DFT results

| Compound | Method | Remark | Result |
|---|---|---|---|
| O2 on Se's site in free-standing monolayer 1T-PtSe2 | r2SCAN+rVV10 | depends on the cell's size; not checked against measurements | E_f(q = 0), O2 gas and solid Se references -0.38 eV |
| Pd on W's site in free-standing monolayer 2H-WS2 | r2SCAN+rVV10 | a lower bound, as the guest's own compounds aren't counted; not checked against measurements | formation energy of the neutral defect, W-rich, relative to face-centred cubic Pd 4.93 eV; formation energy of the neutral defect, S-rich, relative to face-centred cubic Pd 2.38 eV |
| V atom substituting for Mo in a free-standing 2H-MoS2 monolayer at +2% biaxial strain | rev-vdW-DF2 | not checked against measurements | zero-charge formation energy from bcc V and bcc Mo metals 0.19 eV |
| Cl_Se + V_Se pair on opposite faces of a free-standing 2H-WSe2 monolayer | r2SCAN+rVV10 | a lower bound, as the guest's own compounds aren't counted; not checked against measurements | E^f(q = 0) at the W-rich limit, Cl chemical potential set by gaseous Cl2 1.65 eV; E^f(q = 0) at the Se-rich limit, Cl chemical potential set by gaseous Cl2 3.27 eV |
| I_Te defect in a free-standing 2H-MoTe2 monolayer | rev-vdW-DF2 | not checked against measurements | neutral formation energy referenced to solid I and solid Te 1.21 eV |
| Se adatom on free-standing monolayer 2H-MoSe2 | HSE06 hybrid DFT | not checked against measurements | charge-neutral formation energy relative to the elemental solid of Se 1.31 eV; ΔE_f, neutral charge state, Mo-rich conditions 2.47 eV; ΔE_f, neutral charge state, Se-rich conditions 1.31 eV |
| Ti on N's site in free-standing monolayer h-BN | r2SCAN+rVV10 | the same atoms are lower as another defect; depends on the cell's size; a lower bound, as the guest's own compounds aren't counted; not checked against measurements | neutral defect formation energy under B-rich conditions, with μ_Ti referenced to hcp Ti 7.35 eV; neutral defect formation energy under N-rich conditions, with μ_Ti referenced to hcp Ti 10.04 eV |